Formula & Case & Theory & Remark & Result \\
\hline
amorphous InGaZnO4 & O atom (bonded to 2 In, 1 Ga and 1 Zn at 1.85 to 2.55 Å), defect-free, quenched sample 3 & LAK on r²SCAN geometries & such values missed their lab check; a learned potential made the glass & quadrupole coupling C_Q of ¹⁷O 2.67 MHz \\
otherwise bare GaN(10$\bar{1}$0) with its in-plane lattice constants changed by −3.0% & reaction NH3(g) + CH3* → NH2* + CH4(g) (exchange with a surface group; the molecule's H atom bonds to the surface group's C atom, and the rest of the molecule stays on the surface) at a surface Ga atom, neighbouring N site occupied by H, cell area 1.24 nm² & r²SCAN+rVV10 & - & Bader charge of the reacting Ga atom at the transition state 1.68 e; Bader charge of the reacting C atom at the transition state -0.40 e; Bader charge of the reacting N atom at the transition state -1.28 e; Bader charge of the reacting H atom at the transition state 0.32 e \\
Ge–Si bond cleavage in GeH(OH)$_2$-SiH$_3$ (a cluster model of SiGe) by OH⁻ in aqueous solution & associative pathway, 3 additional explicit waters, etchant concentration 1 mol/L & LC-ωPBE-D3(BJ)/SMD//B3LYP-D4 & this method missed its lab check & Gibbs energy of the product complex relative to the separated reactants (25 °C) -15.3 kJ/mol \\
α-cristobalite SiO2(101) with 4.9 single silanols per nm² & C atom (in C3H9NSi; bonded to 3 H and N; one of 2 alike) of the adsorbed product of the step O-SiMe2(NMe2)* + H → O-SiMe(NMe2)* + CH4 (earlier: SiMe2(NMe2)2 binds at O-H and loses NMe2 as HNMe2), coverage 0.61 per nm² & HSE06 ΔSCF on r²SCAN+rVV10 geometries & not checked against measurements; the product may have lower forms & core-level C 1s binding-energy shift (relative to C bonded to 3 H and N in gaseous SiMe2(NMe2)2) 0.22 eV \\